Calculated properties

a 5-atom Pd cluster on monolayer MoTe2, unreacted with the surface
functional: r²SCAN+rVV10
remark: this method missed its lab check
ΔE(upright or heaped − flat-lying): -0.07 eV

clean RuAl(110) surface with an adsorbed Re_2 cluster, unreacted with the surface
functional: PBEsol
remark: the same calculation in r2SCAN+rVV10 missed its lab check
ΔE(upright or heaped − flat-lying): 3.71 eV

clean GaAs(110) surface with an adsorbed Nb_2 cluster, unreacted with the surface
functional: PBEsol
remark: the same calculation in r2SCAN+rVV10 missed its lab check; an atom lies within the surface; rests on an intact structure that is metastable against reacting with the surface
ΔE(upright or heaped − flat-lying): 0.05 eV

5-atom Ru cluster on CH₃-terminated Si(111), with one CH₃ per top-layer Si atom, unreacted with the surface
functional: PBEsol
remark: the same calculation in r2SCAN+rVV10 missed its lab check; may include a change of the surface itself; an atom lies within the surface; the lowest form lies wholly beneath the top layer; the two forms lie at unlike depths, so it's no preference of shape; the flat form isn't level
ΔE(upright or heaped − flat-lying): 15.35 eV